DFT results

D022 VPd3 in #139
functional: PBEsol
calculated bandgap: 0.0 eV

CaCoNiAs2 in #119
functional: PBEsol
atomic volume: 16 Å3/atom

ScSb3Se2Te4, free-standing 2D crystal
functional: LDA
remark: doubtful
EA: 4.1 eV

TiReSi in #189, neutral Ti vacancy, simulation box of 27 atoms
functional: PBE
average DOS within approximately ±0.4 eV of the Fermi level: 0.519 states/eV per atom

double perovskite Sr2AlTaO6 in #225, neutral Sr-on-Ta antisite, simulation box of 40 atoms
functional: PBE
mean outward relaxation of the nearest neighbours around the defect: 0.217 Å
max. displacement of host atoms: 0.497 Å

AuGa in #62, (001) surface plane, film thickness 16.1 Å
functional: PBE
work function: 4.1 eV

HfSnS4 in #12
functional: PBE+D3(BJ)
lattice parameter a: 13.12 Å
b-axis lattice constant: 3.624 Å
lattice parameter c: 6.358 Å
density: 5.285 g cm⁻³
mean NN distance: 2.549 Å
β (conventional cell): 117.8 deg

ordered Mg0.75Zn0.25O in #166, (11-20) surface plane, film thickness 7.5 Å
functional: HSEsol
valence band maximum below the vacuum level: 5.5 eV